Formula; Space group; Method; Result
NaCuC₂; P4/mmm, tetragonal; DFT (r2SCAN); "elastic tensor component C11 46.0 GPa; elastic tensor component C12 14.7 GPa; elastic tensor component C13 3.2 GPa; elastic tensor component C33 453 GPa; elastic tensor component C44 3.4 GPa; elastic tensor component C66 16.6 GPa"
CaAgAuIn; F-43m, cubic; DFT (r2SCAN); "elastic tensor component C11 84.6 GPa; elastic tensor component C12 60.1 GPa; elastic tensor component C44 26.4 GPa"
Nb₄AlC₂S; P-6m2, hexagonal; DFT (r2SCAN); "elastic tensor component C11 330 GPa; elastic tensor component C12 81.6 GPa; elastic tensor component C13 143 GPa; elastic tensor component C33 308 GPa; elastic tensor component C44 141 GPa"
Sc2AgSi3; Fmmm; DFT (r2SCAN); "elastic tensor component C44 62.6 GPa; elastic tensor component C55 44.9 GPa; elastic tensor component C66 39.6 GPa"
Pd₂AgSb₂; C2/m, monoclinic; DFT (r2SCAN); "elastic tensor component C44 18.0 GPa; elastic tensor component C55 25.3 GPa; elastic tensor component C66 30.5 GPa; elastic tensor component C15 10.8 GPa; elastic tensor component C25 -5.1 GPa; elastic tensor component C35 0.8 GPa"
MgFeIrO₆; P-31c, trigonal; r2SCAN+U; "elastic tensor component C11 301 GPa; elastic tensor component C12 124 GPa; elastic tensor component C13 111 GPa; elastic tensor component C33 233 GPa; elastic tensor component C44 97.4 GPa; elastic tensor component C15 -14.2 GPa"
Ca₆RhPt; Amm2, orthorhombic; r2SCAN+rVV10; "elastic tensor component C44 20.4 GPa; elastic tensor component C55 14.7 GPa; elastic tensor component C66 25.5 GPa"
TaV₅C₄; C2/m, monoclinic; DFT (r2SCAN); "elastic tensor component C44 156 GPa; elastic tensor component C55 57.3 GPa; elastic tensor component C66 133 GPa; elastic tensor component C15 -25.7 GPa; elastic tensor component C25 3.1 GPa; elastic tensor component C35 -5.6 GPa"
C₆H₈Br₂HgN₂; P-1, triclinic; r2SCAN+rVV10; "elastic tensor component C24 -3.1 GPa; elastic tensor component C25 -0.5 GPa; elastic tensor component C26 2.7 GPa; elastic tensor component C34 -0.6 GPa; elastic tensor component C35 2.7 GPa; elastic tensor component C36 -0.2 GPa"
BaSn(OH)6; P21/c; DFT (r2SCAN); elastic tensor component C46 5.4 GPa
skutterudite CoAs3; Im-3; DFT (r2SCAN); "elastic tensor component C11 271 GPa; elastic tensor component C12 50.3 GPa; elastic tensor component C44 89.2 GPa"
Sc₅Ir₆Ga; Immm, orthorhombic; DFT (r2SCAN); "elastic tensor component C44 97.5 GPa; elastic tensor component C55 77.4 GPa; elastic tensor component C66 94.9 GPa"
Ca₅Ga₂Sb₆; Pbam, orthorhombic; r2SCAN+rVV10; "elastic tensor component C11 81.9 GPa; elastic tensor component C12 22.5 GPa; elastic tensor component C13 22.0 GPa; elastic tensor component C22 76.0 GPa; elastic tensor component C23 28.0 GPa; elastic tensor component C33 94.5 GPa"
C₉H₁₀N₄O₃; P-1, triclinic; r2SCAN+rVV10; "elastic tensor component C11 18.9 GPa; elastic tensor component C12 6.3 GPa; elastic tensor component C13 13.4 GPa; elastic tensor component C22 29.2 GPa; elastic tensor component C23 8.3 GPa; elastic tensor component C33 17.6 GPa"
Au3Sn4As; Cmmm; DFT (r2SCAN); "elastic tensor component C11 115 GPa; elastic tensor component C12 44.1 GPa; elastic tensor component C13 79.4 GPa; elastic tensor component C22 151 GPa; elastic tensor component C23 37.0 GPa; elastic tensor component C33 101 GPa"
C18H12AuS12; P-1; r2SCAN+rVV10; "elastic tensor component C45 -3.5 GPa; elastic tensor component C46 -1.4 GPa; elastic tensor component C56 3.8 GPa"